Calculated properties

amorphous InGaZnO₄ (a-InGaZnO₄), O atom (neighbours Ga at 1.81 Å (which has 4 O), In at 2.14 Å (5 O), In at 2.60 Å (6 O); 2.55 Å from the defect) at interstitial H (charge -1; as H on metal; nearest metals Ga at 1.6 Å, In at 2.1 Å, In at 2.7 Å, Zn at 3.3 Å and In at 3.4 Å) / r2SCAN (remark: not checked against measurements; a learned potential made the glass; usually not the lowest form at this charge; without the cell's charged background, about 0.2 eV higher per unit of positive charge; with the core hole its sign may differ) / initial-state contribution to the O 1s binding energy shift from the average over O atoms in the defect-free film: -0.67 eV / ΔEB(O 1s, initial state) with respect to the same site in the defect-free cell: -1.11 eV